Simulation summary

When an excess oxygen atom in a-W$_{39}$Si$_{23}$N$_{38}$ (in one cell, at the highest saddle of the easiest endless path, with nearby atoms Si 1.70, Si 1.76, Si 1.83, W 2.42 Å away) is calculated with r²SCAN (remark: a learned potential made the glass), the imaginary local-mode frequency of O with the host fixed, lowest of three is 61 1/cm, the median of the three oxygen vibration frequencies in the frozen-host approximation is 456 1/cm and the frequency of the highest of three localized O vibrations with the host held fixed is 716 1/cm.